First-principles data

At the HISS level, Pt5Ag4(100) surface (I4/mmm, #139) (8.5 Å thick film) (remark: doubtful) shows an electron work function of 4.81 eV. At the LDA level, MgRhSi2(010) surface (Cmcm, #63) (4.5 Å thick film) shows an electron work function of 4.50 eV. At the r²SCAN level, Nb2Pd(101) surface (I4/mcm, #140) (6.0 Å thick film) shows an electron work function of 4.20 eV. According to r²SCAN, WCr4(110) surface (I4/m, #87) (4.6 Å thick film) has an electron work function of 3.95 eV.